Simulation summary

Crystal  Case  Functional  Remark  l = 1 component of the spin population in the atom's PAW sphere [electrons]
ferroelectric orthorhombic hafnium(IV) oxide  C–F defect pair (C(O)–F(O)), charge 0, spin 1/2, on the O site with 3 Hf at a mean 2.10 Å and the O site with 4 Hf at a mean 2.18 Å, about C1 symmetry, nucleus: O with 3 Hf at 2.01 to 2.17 Å, 2.82 Å from the atom with the most spin  HSE06  this charge is never the stable one; the electron may be partly the host's own  0.014